According to LAK with a full core hole on r²SCAN geometries, an O atom (of a hydroxyl; neighbours In at 2.14 Å (which has 5 O), In at 2.28 Å (5 O), In at 2.34 Å (6 O); H at 1.027 Å; 1.03 Å from the defect) at interstitial H (charge +1; as a hydroxyl; nearest metals In at 2.6 Å, In at 2.7 Å, In at 2.7 Å, In at 2.9 Å and In at 2.9 Å) in amorphous In$_{2}$O$_{3}$ (a-In$_{2}$O$_{3}$) (1 eV broadening, energy scale calibrated to ZnO's measured peak) (remark: not checked against measurements; a learned potential made the glass) has an O K-edge absorption cross section at the 1st of 2 peaks of 0.75 Mb and an oxygen K-edge photoabsorption cross section at peak 2 of 2 of 1.52 Mb.